First-principles data

Crystal  Symmetry  System  Method  Remark  Result
tetragonal MoNiMgLiO₄  I4̄m2  -  r²SCAN+U  -  cell volume per atom 9.6 Å^3/atom
monoclinic VCrCu₂O₄  P2/m  -  r²SCAN  -  D_calc 5.56 g cm⁻³; signed distance to the hull of all other phases (positive above) 68 meV/atom; cohesive energy Ec 5.22 eV atom⁻¹
TaV2In  P4/mmm  -  r²SCAN  -  net magnetic moment μ 0.00 μB/atom
(001)-oriented tetragonal Co₃O₂F₄ surface  P4₂/mnm  -  r²SCAN  -  surface formation energy 0.85 J m⁻²
cubic Cr₄NiZnTe₈  F4̄3m  -  r²SCAN  -  cell volume per atom 25.4 Å^3/atom
TiGeF6  P213  -  HSE  -  computed E_gap 4.93 eV
MnFeO3  Cc  -  r²SCANh  -  cell volume per atom 10.0 Å^3/atom
Ni3MoO6  P-1  -  r²SCAN+U  the magnetic order is undecided  net magnetic moment μ 0.00 μB/atom
orthorhombic CuTiLaSi  Pmmm  no spin  r²SCAN  -  D_calc 5.68 g cm⁻³; cohesive energy Ec 4.80 eV atom⁻¹; electronic DOS g(EF) 0.873 per eV per atom
Fe3Si  Pm-3n  (110) surface  r²SCAN  -  E_vac − EF 4.53 eV
(100)-oriented tetragonal Ta₃Ge surface  P4₂/n  -  r²SCAN  -  surface formation energy 2.64 J m⁻²
Th5CdAs4  R-3m  -  r²SCAN+rVV10  -  net magnetic moment μ 0.00 μB/atom